compound; symmetry; system; method; remark; result; experiment
Ga2SiSe; I-42d, No. 122; under biaxial strain of +1% in the (100) plane; r2SCAN; -; "strain energy 1.416 meV/atom; average in-plane normal stress (+ tensile, − compressive) 0.968 GPa"; -
Ir5Pt; Cmmm, No. 65; -; PBEsol; without LO-TO splitting; highest phonon wavenumber at q = 0 (without LO–TO splitting) 200 cm⁻¹; -
ZnO; -; +1% [11-20] uniaxial strain; HSE06; -; calculated band gap 2.5 eV; unstrained ZnO (wurtzite, P63mc): band gap = 3.37 eV (bulk)
CoPd3; P4/mmm, No. 123; under biaxial strain of +2% in the (001) plane; r2SCAN; -; frequency of the lowest Γ-point optical mode (negative values denote imaginary frequencies) 102.3 cm⁻¹; -
2H-TaS2; P63/mmc; -1.5% uniaxial strain along [1-100]; r2SCAN+D3(BJ); -; frequency of the lowest Γ-point optical mode (negative values denote imaginary frequencies) 25.35 cm⁻¹; -
Y3Sc2AlN6; Cmmm; -; PET-OMAD-S (machine-learned potential); -; cell volume per atom 13 Å³ per atom; -
Na2SiS3; Cmc21, No. 36; -; MACE-MPA-0 (machine-learned potential); -; frequency of the lowest Γ-point optical mode (negative values denote imaginary frequencies) 65.13 cm⁻¹; -
AuIn3As2Te2; P-4m2, No. 115; same cell size and shape as AgIn3As2Te2; HSE12; -; calculated band gap 0.2 eV; -
Rb2Pb2S3; C2/m, No. 12; -; PBEsol; -; cell volume per atom 34 Å³ per atom; -
GaAlPSb; P3m1; -; LDA; -; calculated band gap 0.2 eV; -
In2Ga2Al3P7; R3m, No. 160; -; PET-OMat-S (machine-learned potential); -; cell volume per atom 22 Å³ per atom; -
Al2CO; P-4m2, No. 115; under biaxial strain of +1.5% in the (001) plane; HSE06; -; calculated lowest direct band-gap energy E_dir 2.502 eV; -
InAl4As4Sb; I-4m2, No. 119; -; MS-PBEl; -; average electron effective mass 0.12 mₑ; -
HfRhNiSn; F-43m, No. 216; -; HSE06; -; cell volume per atom 16 Å³ per atom; -
InGeSb; P63mc, No. 186; -; PBEsol; without LO-TO splitting; highest phonon wavenumber at q = 0 (without LO–TO splitting) 170 cm⁻¹; -
Sc2SbTe; R3m; -; PBEsol; -; "elastic tensor component C13 52.53 GPa; elastic tensor component C33 121.5 GPa; elastic tensor component C44 51.84 GPa; polarization-averaged intraband plasma energy 2.900 eV; intraband plasma frequency ω_p (E ∥ ab) 3.250 eV; intraband plasma energy for polarisation parallel to the c axis 2.024 eV"; -
Sn3GeS2Se6; P3m1, No. 156; under biaxial strain of -1.6% in the (0001) plane; MACE-MPA-0+D3(BJ) (machine-learned potential); -; cell volume per atom 23 Å³ per atom; -
CsBrCl; C2/m; -; HSE06; -; calculated band gap 3.8 eV; -
Cs3TaS2Se2; Fmm2, No. 42; -; r2SCAN; -; average electron effective mass 0.99 mₑ; -
CdHg5Se3Te3; P3m1, No. 156; -; PET-OMAD-S (machine-learned potential); -; cell volume per atom 32 Å³ per atom; -
YLaAl2O6; R-3, No. 148; -; HSE06; -; calculated band gap 5.6 eV; -
D022 TaNi3; -; -; r2SCAN; -; "lattice parameter a 3.599 angstrom; unit-cell edge length c 7.414 angstrom; crystal density 12.35 g/cm³; mean nearest-neighbour (NN) spacing 2.545 angstrom; shortest Ni–neighbor distance in the first coordination shell 2.545 angstrom; maximum first-shell bond length around nickel 2.583 angstrom"; a = 3.627, c = 7.455 Å (D022)
AuPS2; Cm, No. 8; uniaxially strained by +2.4% along [001], zero transverse strain; HSE06+D3; -; frequency of the lowest Γ-point optical mode (negative values denote imaginary frequencies) 92.68 cm⁻¹; -
HfZrGe2O8; Cm, No. 8; at a pressure of 5 GPa; r2SCAN; -; "frequency of the lowest Γ-point optical mode (negative values denote imaginary frequencies) 89.96 cm⁻¹; average high-frequency dielectric constant 3.890; directionally averaged long-wavelength refractive index 1.972"; -
LaAgPt2Al2; Cccm, No. 66; -; r2SCAN; -; cell volume per atom 19 Å³ per atom; -
SrLaAgCu; F-43m, No. 216; -; r2SCAN; -; "DOS near E_F (about ±0.2 eV) 0.756 states/eV per atom; average band velocity magnitude at E_F 4.266 10⁵ m/s; polarization-averaged intraband plasma energy 4.291 eV; orientationally averaged ρλ figure of merit 13.61 10⁻¹⁶ Ω m²"; -
ZnCd2; Fm-3m; -; r2SCAN; -; "total EPC strength λ 0.424; conduction-electron mean free path at 300 K 15.94 nm"; -
CdV2Te4; C2/m, No. 12; -; HSE12; -; calculated band gap 0.0 eV; -
Sc2CuIn; P4/mmm, No. 123; -; PET-MAD-S 1.6 (machine-learned potential); -; formation energy from the elements -0.4 eV atom⁻¹; -
LaPtSbO6; P312, No. 149; -; HSE06; -; calculated band gap 4.1 eV; -
zinc-blende BN; -; uniaxially strained by +3.6% along [001], zero transverse strain; non-SCC DFTB (tight binding); -; "strain energy 15.61 meV/atom; uniaxial normal stress (compression negative) 21.35 GPa"; -
MoFe5; C2/m, No. 12; -; PBEsol; -; "polycrystalline longitudinal sound velocity 6.287 km s⁻¹; transverse sound velocity v_t of the polycrystalline aggregate 3.273 km s⁻¹; Debye temperature from elastic wave velocities 481.1 K"; -